Q: What does PET-MAD-S 1.6 (machine-learned potential) give for SrLiSeF in P4/nmm?
A: The formation energy is -2.75 eV per atom.

Q: What does rev-vdW-DF2 give for Al₃AsSeS₂ in Cm, no. 8?
A: The formation energy is -0.42 eV per atom.

Task: estimate the SevenNet-0 (machine-learned potential) result for PdMoSe₄ in P2₁/c, no. 14.
Answer: formation energy -0.32 eV per atom

Task: estimate the MACE-MPA-0 (machine-learned potential) result for Al₅InNSb₅ in P3m1, no. 156.
Answer: formation energy -0.04 eV per atom

Q: What does PET-OMat-S (machine-learned potential) give for GaV₃C in Pm3̄m, no. 221?
A: The formation energy is -0.30 eV per atom.

Task: estimate the LDA result for BiScCd₂O₆ in R3, no. 146 (remark: doubtful: it includes the strain energy of another functional's geometry).
Answer: formation energy -1.91 eV per atom

Task: estimate the MACE-MPA-0 (machine-learned potential) result for Sr4Ni3P in Pmm2.
Answer: formation energy -0.32 eV per atom

Task: estimate the MACE-MPA-0 (machine-learned potential) result for WAs in P4/nmm, no. 129.
Answer: formation energy 0.10 eV per atom

Q: What does HSE give for Sr2Ir4InGe3 in P-4m2?
A: The formation energy is -0.60 eV per atom.

Task: estimate the MS2 result for Pb₂TiLiO₆ in I4/m, no. 87 (remark: doubtful: it includes the strain energy of another functional's geometry).
Answer: formation energy -1.65 eV per atom

Q: What does WC give for Zn₃Pt₂Ce in P6/mmm, no. 191 (remark: doubtful: it includes the strain energy of another functional's geometry)?
A: The formation energy is -0.65 eV per atom.

Task: estimate the r²SCAN result for CdRbK₃P₂ in R3m, no. 160.
Answer: formation energy -0.46 eV per atom

Task: estimate the PET-OMat-S (machine-learned potential) result for HfZrV6Ge4 in Amm2.
Answer: formation energy -0.44 eV per atom

Q: What does GGA-PBEsol give for ZnMg₅SSe₅ in R3, no. 146?
A: The formation energy is -1.16 eV per atom.

Task: estimate the PET-OMat-S (machine-learned potential) result for Zr3Si5C8 in P3m1.
Answer: formation energy -0.03 eV per atom

Task: estimate the HSE result for Pd2Te3 in R-3 (remark: doubtful: it includes the strain energy of another functional's geometry).
Answer: formation energy -0.42 eV per atom